When the (110) face of Au5Ta (P4/mmm) (6.2 Å film) is calculated with EAM (force field), the specific surface energy is 1.1 J/m^2.

We ran r2SCAN+rVV10 on the (010) face of GaNi2AgF8 (Cmmm) (10.1 Å film) (remark: doubtful: it includes the strain energy of another functional's geometry) and found that its specific surface energy is 0.6 J/m^2.

We ran PET-MAD-S 1.6 (machine-learned potential) on the (100) surface of TaRuCu2 (I4/mmm) (9.1 Å film) and found that its specific surface energy is 2.6 J/m^2.

When the (100) face of Ni7Pd5 (C2/m) (11.7 Å film) is calculated with PBEsol, the specific surface energy is 2.0 J/m^2.

When the (101) face of Mg2CaBa3 (P4/mmm) (8.2 Å film) is calculated with HISS+SOC (remark: doubtful: it includes the strain energy of another functional's geometry), the specific surface energy is 0.4 J/m^2.

When the (11-20) face of LaLuO2 (R-3m) (8.4 Å film) is calculated with PBEsol, the specific surface energy is 1.5 J/m^2.

We ran PBEsol on the (110) face of MoWNbTa (F-43m) (6.8 Å film) and found that its specific surface energy is 3.1 J/m^2.

When the (001) face of BiZr2Sc (Cmcm) (6.4 Å film) is calculated with r2SCAN, the specific surface energy is 1.4 J/m^2.

When the (11-20) face of Ge2SeTe (R3m) (4.1 Å film) is calculated with vdW-DF3-opt2 (remark: doubtful: it includes the strain energy of another functional's geometry), the specific surface energy is 0.4 J/m^2.

When the (100) surface of K5HBr4 (I4/mmm) (9.2 Å film) is calculated with PBEsol, the specific surface energy is 0.2 J/m^2.

We ran r2SCAN+D4 on the (10-10) surface of Cd2HgO3 (R-3m) (3.9 Å film) and found that its specific surface energy is 1.2 J/m^2.

When the (10-10) surface of RhZn2Al6 (P-62m) (18.4 Å film) is calculated with HSE03 (remark: doubtful: it includes the strain energy of another functional's geometry), the specific surface energy is 0.8 J/m^2.

When the (11-20) surface of CsCeS2 (R-3m) (4.2 Å film) is calculated with vdW-DF-cx+SOC (remark: doubtful: it includes the strain energy of another functional's geometry), the specific surface energy is 0.6 J/m^2.

We ran PBEsol on the (100) face of Cs2GeCl5Br (I4mm) (14.7 Å film) and found that its specific surface energy is 0.1 J/m^2.

When the (110) surface of HfZr2CN2 (I4/mmm) (11.4 Å film) is calculated with MS0 (remark: doubtful: it includes the strain energy of another functional's geometry), the specific surface energy is 1.6 J/m^2.

We ran PBEsol on the (010) face of ZnCu2SiO4 (C2/m) (7.0 Å film) and found that its specific surface energy is 0.9 J/m^2.